Computed values

Task: estimate the PBEsol result for C at an interstitial site in the Σ9(114)[1-10] symmetric tilt grain boundary of bcc Mo (uniaxial tensile strain along the GB normal at 0 K with fixed transverse dimensions, one carbon atom per 0.21 nm² of GB, bicrystal of 36 sites, 4.5 Å wide at its narrowest, 14 Å between GBs) (remark: not checked against measurements).
Answer: ideal tensile strength change Δσ_max/σ_max(clean GB) 31.3 %

Task: estimate the r2SCAN result for O at an interstitial site in the Σ9(114)[1-10] symmetric tilt grain boundary of bcc W (uniaxial tensile strain along the GB normal at 0 K with fixed transverse dimensions, one oxygen atom per 0.21 nm² of GB, bicrystal of 34 sites, 4.5 Å wide at its narrowest, 13 Å between GBs) (remark: not checked against measurements; the boundary with O rearranged before its highest stress).
Answer: ideal tensile strength change Δσ_max/σ_max(clean GB) -19.0 %

Q: What does PBEsol give for Sb replacing Cu at the Σ5 [001](210) symmetrical tilt boundary of fcc Cu (uniaxial tensile strain along the GB normal at 0 K with fixed transverse dimensions, one antimony atom per 0.14 nm² of GB, bicrystal of 30 sites, 3.6 Å wide at its narrowest, 12 Å between GBs) (remark: not checked against measurements)?
A: The ideal tensile strength change Δσ_max/σ_max(clean GB) is -29.3 %.